Computed values

formula, symmetry, case, method, remark, surface energy γ [J m⁻²]
(110)-oriented AgAl₃Y₄ surface, P4/mmm, 7.5 Å thick, r²SCAN, -, 1.18
(101)-oriented Hf₅Ru₄Zn surface, P4/mmm, 12.6 Å thick, r²SCAN, -, 2.79
Cd3Hg2SeTe4, Imm2, "(100) surface, 6.8 Å film", PBEsol+D3(BJ), doubtful: it includes the strain energy of another functional's geometry, 0.52
MgZnO2, I41/amd, "(001) surface, 6.4 Å film", r²SCAN, -, 0.94